Computed values

According to DFT (r2SCAN), La2Pt8Sb in Amm2 has an ε2^inter(0.5 eV) of 62, an ε2^inter(0.75 eV) of 55, an ε2^inter(1 eV) of 44, an ε2^inter(1.25 eV) of 38, an ε2^inter(1.5 eV) of 32 and an ε2^inter(2 eV) of 20.

At the DFT (r2SCAN) level, NbGa2Al in I4/mmm shows an unscreened intraband plasma energy of 1.90 eV, a minimum Drude plasma frequency over polarization directions of 1.38 eV, a position of the lowest plasmon resonance of 16.89 eV, a solar absorptance αs (opaque) of 49 %, a daylight transmittance of a 10 nm film of 19 % and a hyperbolic window width of 0.06 eV.